First-principles data

the reactant complex of the gas-phase protolysis SnCl4 + CH3CH2OH → Sn(CH3CH2O)Cl3 + HCl, singlet by PW6B95-D3(BJ)//ωB97X-D3(BJ) (remark: not checked against measurements) => enthalpy at 298 K relative to the separated reactants -38.3 kJ/mol
intermediate of the gas-phase ligand exchange Ru(CH2CHCH2)2(cod) + Al(CH3)3 → Ru(CH2CHCH2)(CH3)(cod) + Al(CH2CHCH2)(CH3)2, singlet, with both the old and the new bonds; cod: 1,5-cyclooctadiene by ωB97M-V//ωB97X-D3(BJ) (remark: not checked against measurements) => enthalpy at 298 K relative to the separated reactants 40.7 kJ/mol
the product complex of the gas-phase ligand exchange PtCl2(CO)2 + Al(N(CH3)2)3 → Pt(N(CH3)2)Cl(CO)2 + Al(N(CH3)2)2Cl, singlet by PW6B95-D3(BJ)//ωB97X-D3(BJ) (remark: not checked against measurements) => enthalpy at 298 K relative to the separated reactants -150.5 kJ/mol
gas-phase GaH₂F···AlH₃ adduct formed prior to ligand exchange to GaH₃ and AlH₂F, 2S+1 = 1 by ωB97M-V//ωB97X-D3(BJ) (remark: not checked against measurements) => enthalpy at 298 K relative to the separated reactants -98.2 kJ/mol